| compound | case | theory | remark | oxygen-17 quadrupolar coupling C_Q [MHz] |
|---|---|---|---|---|
| amorphous phase of InGaZnO₄ (270 K/ps quench) | O atom (bonded to 1 In, 1 Ga and 1 Zn; 2.58 Å from the defect) at interstitial H (charge -1; as H on metal; nearest metals Zn at 1.6 Å, In at 2.1 Å, Ga at 2.3 Å, Ga at 2.9 Å and Ga at 3.0 Å) | HSE06 on r2SCAN geometries | such values missed their lab check; a learned potential made the glass; usually not the lowest form at this charge | 6.45 |